When LaB2C2 [P4/mbm] (-1% biaxial strain in the (001) plane) is calculated with PET-OMat-S (machine-learned potential), the E(ε) − E(0) is 3.844 meV per atom and the mean biaxial stress (tension positive) is -5.532 GPa. When AlInO3 [R3c, rhombohedral] (ε_biax = +1% in the (10-10) plane, all other strains zero) is calculated with DFT-PBE, the E(ε) − E(0) is 2.122 meV per atom and the mean biaxial stress (tension positive) is 3.615 GPa. We ran DFT (LDA) on Bi2Sb2Se3STe2 [Pm, monoclinic] (sheared by +2.25% between the [100] and [010] axes) and found that its E(ε) − E(0) is 1.368 meV per atom and its shear stress is 0.700 GPa. We ran MACE-MPA-0 (machine-learned potential) on CoRh [R-3m, rhombohedral] (+1.2% (11-20) biaxial strain) and found that its E(ε) − E(0) is 4.976 meV per atom and its mean biaxial stress (tension positive) is 5.027 GPa. When PbCs2O3 [Cmcm, orthorhombic] (ε_biax = +3% in the (001) plane, all other strains zero) is calculated with MACE-MPA-0+D3(BJ) (machine-learned potential), the E(ε) − E(0) is 9.944 meV per atom and the mean biaxial stress (tension positive) is 2.101 GPa. When In2PSb [R3m, rhombohedral] (-1.5% [0001] uniaxial strain) is calculated with CHGNet 0.3.0 (machine-learned potential), the E(ε) − E(0) is 0.188 meV per atom and the uniaxial stress σ (positive in tension) is -0.178 GPa. We ran rSCAN on a 2D sheet of carbon (+1% in-plane uniaxial strain perpendicular to the shortest lattice vector, other dimensions fixed) (remark: doubtful: the k-mesh, or the interpolation on it, may be too coarse) and found that its E(ε) − E(0) is 1.741 meV per atom and its uniaxial stress (tension positive) is 3.230 N/m. We ran DFT-PBE on AlGaIn2O6 [P-6m2, hexagonal] (sheared by +3% between the [0001] and [11-20] axes) and found that its E(ε) − E(0) is 3.167 meV per atom and its shear stress is 2.912 GPa. When WMoSe4 [P-6m2] (-0.75% uniaxial strain along [0001]) is calculated with DFT (LDA), the E(ε) − E(0) is 0.290 meV per atom and the uniaxial stress σ (positive in tension) is -0.427 GPa. When MoSiC2 [R3m] (+2.4% biaxial strain in the (10-10) plane, other dimensions held) is calculated with PET-MAD-S 1.6 (machine-learned potential), the E(ε) − E(0) is 19.75 meV per atom and the mean biaxial stress (tension positive) is 11.12 GPa. When MnPtGa [P63/mmc] (-2.4% biaxial strain in the (0001) plane, other dimensions held) is calculated with SevenNet-0 (machine-learned potential), the E(ε) − E(0) is 22.02 meV per atom and the mean biaxial stress (tension positive) is -10.53 GPa. When MnVCS [P3m1] (+2.4% biaxial strain in the (0001) plane, other dimensions held) is calculated with DFT-PBEsol (remark: doubtful), the E(ε) − E(0) is 12.90 meV per atom.